Simulation summary

When monoclinic Br4I2Pb2Sr in Pm is calculated with HSE06 (remark: doubtful: it includes the strain energy of another functional's geometry), the energy relative to the composition-weighted average of SrPb2Br6 and SrPb2I6 in their R-3m forms is 12.52 meV atom⁻¹.
When monoclinic BrI11Pb4Sr2 in Pm is calculated with PET-OMat-S (machine-learned potential) (remark: doubtful: it includes the strain energy of another functional's geometry), the energy relative to the composition-weighted average of SrPb2Br6 and SrPb2I6 in their R-3m forms is -7.775 meV atom⁻¹.